First-principles data

Task: estimate the DFT-r2SCAN result for orthorhombic Ca2Cu4Ga3 [Cmce, no. 64].
Answer: average Bader volume per Ca atom 13.4 Å3, average Bader volume per Cu atom 17.1 Å3 and average Bader volume per Ga atom 18.9 Å3

Q: What does r2SCAN+rVV10 give for monoclinic F7RbSb2 [P2_1/c, no. 14]?
A: The average Bader volume per Rb atom is 24.8 Å3, the average Bader volume per Sb atom is 19.4 Å3 and the average Bader volume per F atom is 15.0 Å3.

Q: What does DFT-r2SCAN give for orthorhombic CaPt5Sn2 [Immm, no. 71]?
A: The average Bader volume per Ca atom is 13.9 Å3, the average Bader volume per Pt atom is 21.3 Å3 and the average Bader volume per Sn atom is 17.0 Å3.

Q: What does r2SCAN+rVV10 give for Rb4IBr3 [Cmmm]?
A: The average Bader volume per Rb atom is 30.0 Å3, the average Bader volume per I atom is 61.0 Å3 and the average Bader volume per Br atom is 50.0 Å3.

Task: estimate the DFT-r2SCAN result for B19 TiAu [Pmma].
Answer: average Bader volume per Ti atom 11.0 Å3 and average Bader volume per Au atom 22.7 Å3

Task: estimate the DFT-r2SCAN result for hexagonal Ge6Mn6Sm [P6/mmm, no. 191].
Answer: average Bader volume per Sm atom 16.4 Å3, average Bader volume per Mn atom 11.9 Å3 and average Bader volume per Ge atom 17.4 Å3

Q: What does r2SCAN+U+rVV10 give for monoclinic Br4IMn [C2/c, no. 15]?
A: The average Bader volume per Mn atom is 11.5 Å3, the average Bader volume per I atom is 39.0 Å3 and the average Bader volume per Br atom is 36.0 Å3.

Task: estimate the DFT-r2SCAN result for trigonal Ba3MgNbO9Ta [P3m1, no. 156].
Answer: average Bader volume per Ba atom 21.4 Å3, average Bader volume per Mg atom 4.7 Å3, average Bader volume per Ta atom 8.9 Å3, average Bader volume per Nb atom 8.9 Å3 and average Bader volume per O atom 13.2 Å3

Task: estimate the r2SCAN+rVV10 result for hexagonal BiCs4Na2Sb [P-6m2, no. 187].
Answer: average Bader volume per Cs atom 43.8 Å3, average Bader volume per Na atom 14.8 Å3, average Bader volume per Bi atom 76.5 Å3 and average Bader volume per Sb atom 74.1 Å3

Task: estimate the DFT-r2SCAN result for orthorhombic AgLi3S2 [Ibam, no. 72].
Answer: average Bader volume per Li atom 3.7 Å3, average Bader volume per Ag atom 23.9 Å3 and average Bader volume per S atom 34.3 Å3

Task: estimate the DFT-r2SCAN result for orthorhombic AlCuGaTa [Pmmm, no. 47].
Answer: average Bader volume per Ta atom 17.6 Å3, average Bader volume per Cu atom 14.6 Å3, average Bader volume per Ga atom 16.1 Å3 and average Bader volume per Al atom 10.0 Å3

Q: What does r2SCAN+rVV10 give for triclinic C9H13Cl2CuN3 [P-1, no. 2]?
A: The average Bader volume per N atom is 12.5 Å3, the average Bader volume per H atom is 5.8 Å3, the average Bader volume per Cu atom is 11.2 Å3, the average Bader volume per C atom is 9.7 Å3 and the average Bader volume per Cl atom is 32.7 Å3.

Q: What does DFT-r2SCAN give for hexagonal ordered Mg0.25Zn0.75 [P6_3/mmc, no. 194]?
A: The average Bader volume per Mg atom is 5.9 Å3 and the average Bader volume per Zn atom is 18.8 Å3.

Task: estimate the DFT-r2SCAN result for tetragonal La2O8Ti2Zn [P-4m2, no. 115].
Answer: average Bader volume per La atom 17.2 Å3, average Bader volume per Zn atom 11.8 Å3, average Bader volume per Ti atom 7.3 Å3 and average Bader volume per O atom 14.0 Å3

Task: estimate the DFT-r2SCAN result for hexagonal Al11Ga [P6/mmm, no. 191].
Answer: average Bader volume per Ga atom 19.6 Å3 and average Bader volume per Al atom 16.3 Å3

Task: estimate the DFT-r2SCAN result for Sr2Ag2Sn [P4/mbm].
Answer: average Bader volume per Sr atom 20.4 Å3, average Bader volume per Ag atom 30.1 Å3 and average Bader volume per Sn atom 41.0 Å3